Computed values

DFT-HSE06 run on In2GaP2As [Immm], at 10 GPa finished: calculated band gap = 0.00 eV
DFT (LDA) run on tetragonal CoHgC4N4Se4 [#82], +1.6% biaxial strain in the (001) plane, other dimensions held finished: calculated band gap = 0.67 eV
HISS run on trigonal Al2Co8MoW [#156] finished: calculated band gap = 0.00 eV
DFT-r2SCAN run on MnPtAu2 [P4/mmm] (remark: not the ground state) finished: calculated band gap = 0.00 eV